Calculated properties

## SiTaTi (P31m)
HSE06 results
remark: doubtful: the average over energy may be far from the value at the Fermi level itself, and can even change the other way
DOS within ~0.4 eV of E$_F$: 0.556 states/eV per atom

## Al$_2$Mn (Fddd), $\mathrm{V_{Al}}^{0}$, 24 atoms/cell
r²SCAN results
DOS within ~0.4 eV of E$_F$: 0.599 states/eV per atom
spin polarisation near the Fermi level: -44.90 %
total spin magnetic moment of the cell: 20.17 Bohr magnetons
largest on-site spin moment: 3.118 Bohr magnetons

## HfSnS2Te2 (P3m1)
rVV10 results
DOS within ~0.4 eV of E$_F$: 0.347 states/eV per atom

## SnGe11Si4 (P1)
WC results
DOS within ~0.4 eV of E$_F$: 0.065 states/eV per atom